First-principles data

formula, system, method, ²⁷Al quadrupolar coupling constant [MHz], spin density integrated over the atom's Voronoi cell [electrons]
Al1 N1, "carbon substitutional on nitrogen paired with a hafnium substitutional on aluminum, charge -1, spin 1/2, about Cs symmetry, nucleus: Al with 4 N at 1.90 to 1.94 Å, 2.95 Å from the atom with the most spin, mean of 2 alike", r²SCAN on HSE06 geometries, -1.64, 0.146